First-principles data

At the mBEEF level, monoclinic Sn3Nb2Te10 (C2/m) (remark: doubtful: it includes the strain energy of another functional's geometry) shows an energy of formation of -0.19 eV per atom.

According to PBEsol, orthorhombic Mo3C2 (Cmcm) (lattice fixed to that of Fe3C2) has an elastic Debye temperature of 817.1 K.

At the PBEsol level, BaAl4 (I4/mmm) (+1.5% biaxial strain in the (001) plane, other dimensions held) (remark: without LO-TO splitting) shows a top optical phonon of 331 cm⁻¹.

At the CAM-B3LYP level, trigonal Nb2Li2Se3S (P3m1) shows a calculated band gap of 3.29 eV.

At the PBEsol level, tetragonal Ga2Ir4WMo (P4/mmm) shows a volume of 14.2 Å³ per atom.

According to PET-OMAD-S (machine-learned potential), trigonal TiMgCl6 (P3) has a bulk modulus of 13 GPa.

According to r²SCAN, rhombohedral Fe2Ca3O6 (R-3c) has an energy of formation of -2.51 eV per atom.

According to PBEsol+DMFT, orthorhombic AuCoBa2N2 (Pmmm) (lattice fixed to that of Ba2CoCuN2) has a calculated band gap of 0.00 eV.

According to LDA, Ga2AsSb (R3m) has a density of states within about 0.2 eV of the Fermi level of 0.032 states/eV per atom.

At the PBEsol level, rhombohedral IrCo3Ag4Te8 (R-3m) (under biaxial strain of -1% in the (0001) plane) shows a volume of 24.3 Å³ per atom.

According to LDA, rhombohedral Ga4InN2As3 (R3m) (remark: doubtful: it includes the strain energy of another functional's geometry) has an energy of formation of -0.14 eV per atom.

At the r²SCAN level, MgHf2N (R3m) shows a density of 9.581 g/cm³, a mean distance to the nearest neighbour of 2.464 Å, a lattice constant a of 3.217 Å, a lattice constant c of 22.94 Å and a shortest distance from Mg to another atom of 3.182 Å.